DFT results

1. Mg2CuInSe4 (Cm), Sn replacing In, on 1 of 6 sublattice sites: r²SCAN+D3(BJ) (remark: doubtful: it includes the strain energy of another functional's geometry) ΔE_sub 1.29 eV
2. NaLi3Mn2Br4Cl4 (Pm): GW (G0W0@r²SCAN) calculated band gap 5.71 eV
3. Nb7Mo(100) surface (I4/mmm), film thickness 6.9 Å: HSE06 hybrid DFT (remark: doubtful) density of states within about 0.2 eV of the Fermi energy 0.963 states/eV per atom
4. La2YNi2B2N3 (I4/mmm), (100) surface, 7.3 Å film: DFT-LDA E_vac − EF 3.05 eV